Calculated properties

formula & case & theory & remark & result \\
\hline
wurtzite GaN & Fe(i), most stable configuration of each charge state & HSE06 hybrid DFT & not checked against measurements & relaxation volume at charge +1, Fermi level at the top of the valence band 11.5 Å3; relaxation volume of the defect with charge +1, electron chemical potential at the CBM 17.6 Å3; dΔE_f/dε for (001) in-plane biaxial strain (positive in tension), q = +1, εF = 0 at the VBM -274 meV/%; linear coefficient of E_f(ε) for uniaxial stress in the [100] direction, ε > 0 in tension, charge state +1, εF at the VBM -93 meV/% \\
gaseous ZnEt(OSiMe3) & name: ethyl(trimethylsiloxo)zinc & PBE0-D3(BJ)//ωB97X-D3(BJ) & not checked against measurements & vertical ionization energy 9.14 eV; adiabatic ionization energy 8.55 eV \\
surface reaction Al(CH3)2* + TiBr4* → Al(CH3)2Br* + TiBr3* on the Al-terminated γ-TiAl(110) surface & - & harmonic transition-state theory on rev-vdW-DF2 & this method missed its lab check on barriers & log10 of the backward rate constant in site⁻¹ s⁻¹ at 300 °C and unit coverages 11.5 \\
short-circuited W(110)/Pca2_1-Hf0.5Zr0.5O2(001)/W(110) heterostructure & 8 cation planes thick, ordered alloy, bcc W strained to fit the film, abrupt single-domain model, polarization counted from cubic fluorite, with Ta in place of all the outermost cations and 1/2 O added for each outermost cation at its top interface, polarized toward the top interface, at the interface that the polarization points away from & r2SCAN+rVV10 & not checked against measurements & area-normalised count of contacts from film oxygen to electrode tungsten 18.9 per nm²; minimum d(O–W) across the interface (film O, electrode W) 2.07 Å; mean contact distance d(O_film–W_electrode) 2.18 Å; area-normalised count of contacts from film zirconium to electrode tungsten 13.9 per nm²; minimum d(Zr–W) across the interface (film Zr, electrode W) 2.94 Å; mean contact distance d(Zr_film–W_electrode) 3.40 Å \\
rock-salt MgO & B(Mg)–B(Mg) center, most stable configuration of each charge state & DD-r2SCAN & not checked against measurements & relaxation volume at charge +2, Fermi level at the top of the valence band 5.6 Å3; relaxation volume of the defect with charge +2, electron chemical potential at the CBM 26.3 Å3; minimum dE_f/dε over defect orientations for biaxial tensile strain in the (001) plane, q = +2, EF at the VBM -101 meV/%; biaxial strain coefficient of the defect formation energy ((001) plane, tensile positive), highest value over all orientations, charge state +2, Fermi energy at the valence-band edge -72 meV/%; strain derivative of the defect formation energy for uniaxial stress along [110] (tensile strain positive), charge state +2, EF at the VBM, minimum over defect orientations -96 meV/%; max. dE_f/dε over orientations (uniaxial stress ∥ [110], tensile ε > 0, q = +2, EF = E_VBM) 27 meV/% \\
H/Si(001)-(2×1) (fully covered apart from the reacting sites) & band of the antisymmetric Si-H stretch of SiH2 bonded to Cl and Ge (one mode per cell) at the reacting site after the step SiH2Cl2(g) → SiH2Cl* + Cl* (at the two atoms of one dimer (bare Si and bare Ge)), 2.4 nm² supercell & r2SCAN+rVV10 & the product may have lower forms & ω_harm 2211 cm⁻¹; Morse-corrected vibrational frequency 2132 cm⁻¹; harmonic wavenumber after deuteration (H → D) 1599 cm⁻¹ \\
dissociation of adsorbed AlH3(N(CH3)3) into adsorbed AlH3 and adsorbed N(CH3)3 on W(110) & - & RPBE//rev-vdW-DF2 & the barrier may be too low, as DFT didn't follow the whole path; it probably has a faster way to split & forward barrier Ea,fwd, referenced to the adsorbed reactant 1.56 eV; transition-state energy relative to the gas-phase reactant -1.37 eV \\
Al0.75Sc0.25N (wurtzite), Zr content 6.25% of cation sites, compensating cation vacancies 2.08% of cation sites & no applied stress, one quasirandom Al32Sc12Zr3N48 supercell, lowest-energy route found for polarity inversion of 48 f.u., path unconstrained & HSE06 on r2SCAN+rVV10 geometries & not checked against measurements & energy barrier to polarisation reversal, ΔEb 50.1 meV per formula unit \\
amorphous Al2SiO5 & reaction Al-O + H2O → Al-OH + H-O of one molecule with one Al-O bond, at one 1.8 Å bond picked as typical, with the attacked Al bonded to 4 O, and the leaving O to 3 Al at angles of 123° and 127° to the bond, at the transition state & r2SCAN+rVV10 & a learned potential made the glass; other bonds change too; the attacked bond doesn't fully break & partial-Hessian imaginary frequency (remaining host atoms fixed) 337 cm⁻¹; distance between the attacked Al and the leaving O 1.98 Å; Al–O distance (attacked atom to the molecule's O) 2.14 Å; O–H distance (O from the molecule, H the transferred atom) 1.33 Å; d(O_leaving–H_transferred) 1.08 Å \\
substitutional hydrogen on an oxygen site (H_O) in amorphous InGaZnO4 & mean over 3 sites with 2 In + 1 Ga + 1 Zn around the site, Fermi level at the conduction band minimum, against ½O2 and ½H2 & HSE06 hybrid DFT & a learned potential made the glass; not checked against measurements & E^f (q = +1) 3.26 eV \\
NH3 adsorbed on a bare TiC(100) slab & molecularly adsorbed at 0.82 per nm² & RPBE & the same calculation in r2SCAN+rVV10 missed its lab check & adsorbate binding energy Eb (more negative = stronger binding) -0.45 eV \\
gas-phase ion-pair formation e⁻ + PhPO3H2 → Ph⁺ + PO(OH)2⁻ + e⁻ & parent molecule: phenylphosphonic acid & B2GP-PLYP-D3(BJ)//ωB97X-D3(BJ) & not checked against measurements & minimum energy thermochemically required for the reaction at 0 K 10.21 eV \\
CHC/t-MoSi2(112) (Si-terminated) & - & RPBE//rev-vdW-DF2 & the same calculation in rev-vdW-DF2 missed its lab check & E_f (vs. CH4(g), H2(g)) 3.11 eV \\
reaction Co(CH3CH(CH3)NCHCNCH(CH3)CH3)(iPr-dad)* → Co(iPr-dad)* + CH3CH(CH3)NCHCNCH(CH3)CH3* on Co/Si-terminated CoSi(100) & iPr-dad: 1,4-diisopropyl-1,4-diazabutadiene & harmonic transition-state theory on RPBE//rev-vdW-DF2 & the saddle has no imaginary mode on a rigid slab; close to its periodic image, so may depend on the cell's size; the barrier may be too low, as DFT didn't follow the whole path & log10(kf/s⁻¹) at 200 °C 2.7; log10(kf/s⁻¹) at 300 °C 4.5; log10(kf/s⁻¹) at 400 °C 5.8; log10 of the backward rate constant in site⁻¹ s⁻¹ at 300 °C and unit coverages -3.1 \\
an isolated pair of neutral Pd and Hf atoms & lowest electronic state found, relative to the separate atoms & scalar-relativistic MP2 & not checked against measurements; lacks spin-orbit coupling, which matters here & interatomic potential at 1.1 Å 133.3 eV; interatomic potential at 1.3 Å 48.81 eV; interatomic potential at 1.4 Å 28.43 eV; interatomic potential at 2 Å -3.514 eV; interatomic potential at 2.2 Å -3.950 eV \\
α-quartz SiO2(0001) with 9.7 geminal silanols per nm² & etch step (*O)2SiF2 + HCl(g) → (*O)SiClF2 + *OH (HCl breaking the Si-O back bond), 1.44 nm² cell & r2SCAN+rVV10 & - & zero-point vibrational energy correction to the adsorption energy before reaction 0.06 eV; zero-point vibrational energy correction to the reaction energy, separated reactants to product 0.12 eV \\